Computed values

## K2ScCl5 [P4/mmm, no. 123]
WC results
remark: doubtful
hole eff. mass (directional harmonic avg.): 1.429 m₀

## Ta2WZrC4 [Cmmm, no. 65]
rev-vdW-DF2 results
N(E) within ~0.2 eV of EF: 0.308 states/eV per atom

## GeSb2Se2Te2 [R-3m, no. 166], -1% biaxial strain parallel to (10-10)
DFT-LDA results
mean atomic volume: 25.8 Å³/atom

## LiZrPtGa [F-43m, no. 216]
GGA-PBEsol results
ε(0): 25.0

## AcCuF6 [C2/m], at 2.5 GPa
GGA-PBEsol results
magnetization M: 0.00 Bohr magnetons per atom

## Naples yellow [C2/m, no. 12]
r²SCAN results
enthalpy of formation: -1.30 eV per atom

## BaBi2B2O7 [R32, no. 155]
r²SCAN results
ρ: 6.573 g/cm^3
mean nearest-neighbour distance: 1.687 Å
unit-cell parameter a: 5.150 Å
unit-cell edge length c: 22.73 Å
average distance between Bi and its 3 nearest neighbours: 2.073 Å

## In3AsO4 [P63, no. 173]
r²SCAN results
enthalpy of formation: -1.15 eV per atom

## ScCu2GaO4 [P-3m1, no. 164]
DFT-LDA results
remark: doubtful: it includes the strain energy of another functional's geometry
enthalpy of formation: -2.12 eV per atom

## MgPbZnSe3 [P3m1], on the lattice of MgHgZnSe3
WC results
calculated direct gap Eg,dir: 1.181 eV

## BaCu2O4 [I41/a, no. 88]
GGA-PBEsol results
B0: 113 GPa

## barium orthostannate [Pbam, no. 55]
GGA-PBEsol results
lowest ω_opt(Γ) (< 0 if imaginary): 65.06 cm^-1
direction-averaged optical dielectric constant: 4.447
directionally averaged long-wavelength refractive index: 2.109

## AuAgF6 [R-3, no. 148]
GGA-PBEsol results
electron effective mass m*: 1.06 m₀

## CaY2Ag2Au [I4mm]
MACE-MPA-0 (machine-learned potential) results
lowest ω_opt(Γ) (< 0 if imaginary): 19.86 cm^-1

## Ba2SrCaTe4 [Cmmm, no. 65]
PBEsol+D3(BJ) results
remark: doubtful
electron effective mass m*: 0.29 m₀

## CsAgCdO2 [C2/m]
N12 results
calculated bandgap: 0.23 eV

## WVGeSi3 [Cm, no. 8]
SOGGA11 results
mean atomic volume: 14.2 Å³/atom

## PtAuZn [I4mm]
GGA-PBEsol results
directionally averaged resistivity–mean free path product: 10.17 10⁻¹⁶ Ω m²
in-plane ρ0 × λ (⊥ c): 10.21 10⁻¹⁶ Ω m²
ρλ product along [001]: 10.10 10⁻¹⁶ Ω m²
Poisson's ratio (Voigt–Reuss–Hill average): 0.384
vL (polycrystal): 3.840 km/s
polycrystalline transverse sound velocity: 1.664 km/s

## TaRhNi [P63/mmc, no. 194]
LAK results
enthalpy of formation: -0.36 eV per atom

## SrMgOTe [P63mc, no. 186]
vdW-DF2 results
enthalpy of formation: -2.18 eV per atom

## GaAl2N2As [I-4m2, no. 119]
GGA-PBEsol results
in-plane ρ0 × λ (⊥ c): 24.97 10⁻¹⁶ Ω m²
ρλ product along [001]: 420.6 10⁻¹⁶ Ω m²
Poisson's ratio (Voigt–Reuss–Hill average): 0.314
hardness (Vickers, empirical estimate): 8.473 GPa
vL (polycrystal): 6.824 km/s
polycrystalline transverse sound velocity: 3.553 km/s

## BaPdZn3 [I4mm]
r2SCAN+SOC results
enthalpy of formation: -0.36 eV per atom

## MnFe2ZnN [P4/mmm, no. 123]
HSE results
mean atomic volume: 11.9 Å³/atom

## Hf2GaN [P63/mmc], +1% uniaxial strain along [1-100]
r²SCAN results
average lateral strain: -0.241 %